When a surface Zn atom (bonded to 3 O, and to C of the adsorbate; 1.0 Å below the adsorbate-free surface's top heavy atom) beside reacted AlMe3 (split into C2H6Al (on O) and CH3 (on Zn)) on hydroxylated wurtzite ZnO(0001), with 5.6 bridging OH per nm² (coverage 0.92 per nm²) is calculated with r2SCAN+rVV10 (remark: the slab has an unscreened polarization field; other products may be lower), the smallest bond length d(Zn–O) is 2.02 Å, the max. Zn-O bond distance is 2.05 Å and the Zn–C bond length to the adsorbate is 2.00 Å.